[PBEsol (partly with r2SCAN force constants) + T-matrix and Boltzmann transport] 4H-SiC (P63mc), O on C's site, 4H polytype, hexagonal (h) C site, neutral, O relaxed off the site, averaged over directions (remark: the same calculation in r2SCAN missed its lab check; from a small supercell, whose images affect the defect strongly): n_defect for a 10% reduction in κL at room temperature = 2.1e+18 cm⁻³, n_defect for a 50% reduction in κL at room temperature = 4.3e+19 cm⁻³
[HSE06 (partly with r2SCAN force constants) + T-matrix and Boltzmann transport] GaInZnO4 (R3m), vanadium replacing Ga, ordered structure, charge state +2, phonon-carrier scattering neglected, directionally averaged (remark: the same calculation in r2SCAN missed its lab check on dopants that give free carriers; the defect's scattering is probably a little low; the real, disordered material conducts heat much less well): n_defect for a 10% reduction in κL at room temperature = 9.2e+19 cm⁻³
[r2SCAN + T-matrix and Boltzmann transport] cubic diamond (C), Ca substitutional, -2 charge state, excluding phonon scattering by free carriers (remark: this method missed its lab check on dopants that give free carriers): n_defect for a 10% reduction in κL at room temperature = 1.7e+18 cm⁻³, n_defect for a 50% reduction in κL at room temperature = 1.9e+19 cm⁻³